Calculated properties

With HSE06, we obtain for V3O4 in I41md a HSE06 mean altermagnetic band splitting of 0.082 eV.

Calculations on tetragonal copper(II) oxysulfate in I4_1/amd, no. 141 with a study of an altermagnet's splitting in HSE06 (with r2SCAN+U's k-mesh correction) (remark: from a coarse k-mesh) yield a HSE06 mean altermagnetic band splitting of 0.091 eV.

Calculations on BaCrO3 in P4/mbm with a test of r2SCAN's magnetic order (no splitting calculated) (remark: not an altermagnet) yield a HSE06 mean altermagnetic band splitting of 0.000 eV.

With HSE06, we obtain for tetragonal Mn2O6Rh in P4_2/mnm, no. 136 a HSE06 mean altermagnetic band splitting of 0.047 eV.

Calculations on orthorhombic Fe2O5P in Pnma, no. 62 with a study of an altermagnet's splitting in HSE06 (with r2SCAN+U's k-mesh correction) (remark: from a coarse k-mesh) yield a HSE06 mean altermagnetic band splitting of 0.002 eV.

With HSE06, we obtain for orthorhombic Cu2Lu2O5 in Pna2_1, no. 33 a HSE06 mean altermagnetic band splitting of 0.010 eV.

Calculations on ZnFeVO5 in C2/c with HSE06 yield a HSE06 mean altermagnetic band splitting of 0.066 eV.

With HSE06, we obtain for tetragonal F4HgMn in I4_1md, no. 109 a HSE06 mean altermagnetic band splitting of 0.053 eV.

Calculations on Y2Cu2O5 in I41/amd with HSE06 yield a HSE06 mean altermagnetic band splitting of 0.080 eV.

Calculations on tetragonal O10Tc2Ti3 in I4_1md, no. 109 with HSE06 yield a HSE06 mean altermagnetic band splitting of 0.036 eV.

Calculations on CaTcO3 in Pnma with HSE06 yield a HSE06 mean altermagnetic band splitting of 0.030 eV.

Calculations on orthorhombic FeO3 in I222, no. 23 with HSE06 yield a HSE06 mean altermagnetic band splitting of 0.066 eV.

Calculations on Nb3MoO8 in Cm with a test of r2SCAN+U's magnetic order (no splitting calculated) (remark: not an altermagnet) yield a HSE06 mean altermagnetic band splitting of 0.000 eV.

With HSE06, we obtain for LiNbO3-type manganese metastannate a HSE06 mean altermagnetic band splitting of 0.037 eV.

Calculations on orthorhombic trititanium pentaoxide in Cmc2_1, no. 36 with a test of r2SCAN+U's magnetic order (no splitting calculated) (remark: not an altermagnet) yield a HSE06 mean altermagnetic band splitting of 0.000 eV.

With HSE06, we obtain for monoclinic Co4Fe8O30P3V3 in C2, no. 5 a HSE06 mean altermagnetic band splitting of 0.222 eV.